Ag2Au9Sr3 [C2/m], substitutional Ga impurity at the Au site (8-fold site), 1 in 18 / SCAN+rVV10 (remark: doubtful: it includes the strain energy of another functional's geometry) / substitution energy: -0.17 eV
ZnTi4GeC2 [P-6m2], substitutional B impurity at the C site, 1 in 8 / r2SCAN / substitution energy: 1.43 eV
Rh2MnSc [P4/mmm], substitutional Ti impurity at the Sc site, 1 in 8 / r2SCAN / substitution energy: 0.03 eV
Cu2BeSiTe4 [I-42m], substitutional Bi impurity at the Te site, 1 in 16 / HSE06 (remark: doubtful: it includes the strain energy of another functional's geometry) / substitution energy: 1.48 eV
Ni4Co3Fe2 [C2/m], substitutional Pd impurity at the Ni site (next to 5 Co, 2 Fe and 5 Ni), 1 in 16 / HSE06 (remark: doubtful: it includes the strain energy of another functional's geometry) / substitution energy: -0.11 eV
V2Ru3 [I4/mmm], Zr substituting for V, 1 in 10 / r2SCAN / substitution energy: 0.21 eV
orthorhombic perovskite ScLaO3, substitutional Cd impurity at the Sc site, 1 in 8 / HSE06 (remark: doubtful: the cell isn't fully relaxed) / substitution energy: 9.18 eV
Nb2Ge [I4/mcm], Hf substituting for Nb, 1 in 16 / TM (remark: doubtful: it includes the strain energy of another functional's geometry) / substitution energy: -0.43 eV